tungsten disilicide (WSi2) (space group I4/mmm, #139), interstitial silicon, interstitial void site, not a split interstitial, lowest-energy configuration found; r2SCAN + dilute-defect thermodynamics (remark: not checked against measurements; may not be converged with the cell's size); effective (Arrhenius) formation energy at 300 °C (stoichiometric crystal) 5.94 eV; effective (Arrhenius) formation energy at 300 °C (0.2 at.% excess Si) 4.93 eV; effective (Arrhenius) formation energy at 300 °C (0.2 at.% excess W) 7.68 eV